Within r2SCAN+rVV10, a loss peak (mostly the O-H stretch of OH bonded to Si; the higher in wavenumber of 2 such) in the infrared difference spectrum (after less before, reacting groups only, field normal to the surface, 20 cm-1 line width) of the step O-H* + SiHCl3 → O-SiHCl2* + HCl on a-SiO2 (4.1 OH/nm²) (simulation cell of 1.5 nm²) (remark: not checked against measurements; one small patch, and a learned potential made the glass; the product may have lower forms) is found to have an infrared intensity lost (per cell, as that of one line of the same height) of 60 km/mol.

A loss peak (mostly the O-H stretch of OH bonded to two Zr; the lower in wavenumber of 2 such) in the infrared difference spectrum (after less before, reacting groups only, field normal to the surface, 20 cm-1 line width) of the step O-H* + HfCl4 → O-HfCl3* + HCl on hydroxylated monoclinic ZrO2(-111) (bridging OH density 4.5 nm⁻²) (simulation cell of 1.3 nm²) was studied in r2SCAN+rVV10 (remark: not checked against measurements; the product may have lower forms), where its infrared intensity lost (per cell, as that of one line of the same height) equals 9.7 km/mol.

Within r2SCAN+rVV10, a loss peak (mostly the Si-H stretch of SiH bonded to three Si; the lower in wavenumber of 2 such) in the infrared difference spectrum (after less before, reacting groups only, field normal to the surface, 20 cm-1 line width) of the step SiHCl3(g) → SiHCl2* + Cl* (at two bonded surface atoms (bare Si and bare Si)) on otherwise H-covered Si(110) (1.3 nm² cell) (remark: not checked against measurements; this method's intensities are noisy on Si and Ge, and weak ones by twofold or more; the product may have lower forms) is found to have an infrared intensity lost (per cell, as that of one line of the same height) of 10 km/mol.

Within r2SCAN+rVV10, a loss peak (mostly the O-H stretch of OH bonded to two Al; the lower in wavenumber of 2 such) in the infrared difference spectrum (after less before, reacting groups only, field normal to the surface, 20 cm-1 line width) of the step O-H* + MoF6 → O-MoF5* + HF on hydroxylated α-Al2O3(0001) surface with 15.3 bridging OH groups per nm² (simulation cell of 1.4 nm²) (remark: not checked against measurements; the product may have lower forms) is found to have an infrared intensity lost (per cell, as that of one line of the same height) of 2.3 km/mol.

A loss peak (mostly the bend of NH bonded to two Si) in the infrared difference spectrum (after less before, reacting groups only, field normal to the surface, 20 cm-1 line width) of the step N-H* + Hf(OMe)4 → N-Hf(OMe)3* + MeOH on β-Si3N4(0001) with 6.0 NH2 and 6.0 NH per nm² (1.5 nm² cell) was studied in r2SCAN+rVV10 (remark: not checked against measurements; the product may have lower forms), where its infrared intensity lost (per cell, as that of one line of the same height) equals 31 km/mol.

Within r2SCAN+rVV10, a loss peak (mostly the symmetric C-H stretch of CH3 bonded to Si) in the infrared difference spectrum (after less before, reacting groups only, field normal to the surface, 20 cm-1 line width) of the step Cl* + SiMe3* → SiMe3Cl (earlier: SiMe3Cl dissociates at its bond to Cl) on bare Ru(0001) surface (simulation cell of 1.0 nm²) (remark: not checked against measurements; the product may have lower forms) is found to have an infrared intensity lost (per cell, as that of one line of the same height) of 6.1 km/mol.

Within r2SCAN+rVV10, a loss peak (mostly the O-H stretch of hydrogen-bonded OH bonded to two Hf) in the infrared difference spectrum (after less before, reacting groups only, field normal to the surface, 20 cm-1 line width) of the step O-H* + SiMe3(NMe2) → O-SiMe3* + HNMe2 on hydroxylated monoclinic HfO2(001) (bridging OH density 7.6 nm⁻²) (simulation cell of 1.1 nm²) (remark: not checked against measurements; the product may have lower forms) is found to have an infrared intensity lost (per cell, as that of one line of the same height) of 8.2 km/mol.

A loss peak (mostly the O-H stretch of OH bonded to three In) in the infrared difference spectrum (after less before, reacting groups only, field normal to the surface, 20 cm-1 line width) of the step O-H* + HfCl4 → O-HfCl3* + HCl on In2O3(111) (bixbyite, hydroxylated, 3.4 bridging OH/nm²) (simulation cell of 1.8 nm²) was studied in r2SCAN+rVV10 (remark: not checked against measurements; the product may have lower forms), where its infrared intensity lost (per cell, as that of one line of the same height) equals 52 km/mol.

A loss peak (mostly the N-H stretch of weakly hydrogen-bonded NH bonded to three Al) in the infrared difference spectrum (after less before, reacting groups only, field normal to the surface, 20 cm-1 line width) of the step N-H* + MoO2Cl2 → N-MoO2Cl* + HCl on (10-10) surface of AlN with one NH2 group bonded to each outermost aluminum and one hydrogen atom to each outermost nitrogen (simulation cell of 0.9 nm²) was studied in r2SCAN+rVV10 (remark: not checked against measurements; the product may have lower forms), where its infrared intensity lost (per cell, as that of one line of the same height) equals 18 km/mol.

Within r2SCAN+rVV10, a loss peak (mostly the Si-H stretch of SiH bonded to three C) in the infrared difference spectrum (after less before, reacting groups only, field normal to the surface, 20 cm-1 line width) of the step Si-H* + SiMe3(NMe2) → Si-SiMe3* + HNMe2 on 4H-SiC(0001), with one H on each top Si atom (1.0 nm² cell) (remark: not checked against measurements; the product may have lower forms) is found to have an infrared intensity lost (per cell, as that of one line of the same height) of 66 km/mol.

Within r2SCAN+rVV10, a loss peak (mostly the O-H stretch of OH bonded to Ge) in the infrared difference spectrum (after less before, reacting groups only, field normal to the surface, 20 cm-1 line width) of the step O-H* + HfCl4 → O-HfCl3* + HCl on (2×1)-reconstructed Ge(100) surface with each dimer capped by one OH and one H and all OH on the same side of the row (simulation cell of 1.3 nm²) (remark: not checked against measurements; this method's intensities are noisy on Si and Ge, and weak ones by twofold or more; the product may have lower forms) is found to have an infrared intensity lost (per cell, as that of one line of the same height) of 69 km/mol.